First-principles data

With r2SCAN+rVV10, we obtain for tetragonal MgK₄Si₂Se₂ [P4̄2m] a magnetic moment of 0.00 μB/atom. With DFT-r2SCAN, we obtain for trigonal LaLi₃N₂ [P3̄m1] a magnetic moment of 0.00 μB/atom. Calculations on triclinic GeNb₆O₁₆ [P1̄] with DFT-r2SCAN yield a magnetic moment of 0.00 μB/atom. With DFT-r2SCAN, we obtain for rhombohedral RhNiO₃ [R3c] a magnetic moment of 0.20 μB/atom. With r2SCAN+U, we obtain for orthorhombic CrFe₃Li₄O₈ [C222] (remark: the magnetic order is undecided) a magnetic moment of 0.12 μB/atom. Calculations on Cu2S [P43212] with r2SCAN+rVV10 yield a magnetic moment of 0.00 μB/atom. Calculations on rhombohedral TbGeSe₃ [R3̄] with r2SCAN+D4 (remark: 4f moments left out) yield a magnetic moment of 0.00 μB/atom. Calculations on triclinic In₁₅GeIrSi₇O₄₀ [P1] with r2SCANh yield a magnetic moment of 0.00 μB/atom. With DFT-r2SCAN, we obtain for AgBiO3 [Im-3] a magnetic moment of 0.00 μB/atom. Calculations on orthorhombic MoV₂TiO₁₀ [Pmn2₁] with r2SCAN+U yield a magnetic moment of 0.00 μB/atom. With DFT-r2SCAN, we obtain for spinel Al₂CdO₄ [Fd3̄m] a magnetic moment of 0.00 μB/atom. Calculations on tetragonal Bi₄Pb₃Pd₃ [I4/m] with r2SCAN+rVV10 yield a magnetic moment of 0.00 μB/atom. Calculations on Ca3Al22N24 [P-3m1] with DFT-r2SCAN yield a magnetic moment of 0.00 μB/atom. With DFT-r2SCAN, we obtain for trigonal Ta₄Ca₅O₁₅ [P3̄m1] a magnetic moment of 0.00 μB/atom. Calculations on orthorhombic Au₉MgRb₂ [Pmm2] with DFT-r2SCAN yield a magnetic moment of 0.00 μB/atom. Calculations on cubic Al₄GaSe₄S₄ [F4̄3m] with r2SCAN+rVV10 yield a magnetic moment of 0.00 μB/atom. Calculations on trigonal GdO [P3m1] with r2SCAN+rVV10 (remark: the magnetic order is undecided) yield a magnetic moment of 0.27 μB/atom. With DFT-r2SCAN, we obtain for orthorhombic CuLuSe₂ [Pnma] a magnetic moment of 0.00 μB/atom. Calculations on Sc4P3 [R-3m] with DFT-r2SCAN yield a magnetic moment of 0.00 μB/atom. Calculations on monoclinic AlNb₃Zr₂GeSi₂ [P2₁] with DFT-r2SCAN yield a magnetic moment of 0.00 μB/atom. Calculations on trigonal PdAgTe₄ [P3̄m1] with optB86b-vdW yield a magnetic moment of 0.00 μB/atom. With DFT-r2SCAN, we obtain for Cu2C3Se2 [P21/m] a magnetic moment of 0.00 μB/atom. Calculations on TaSn2 [Fddd] with DFT-r2SCAN yield a magnetic moment of 0.00 μB/atom. Calculations on monoclinic ThLi₂Ge₂ [P2₁/m] with DFT-r2SCAN yield a magnetic moment of 0.00 μB/atom.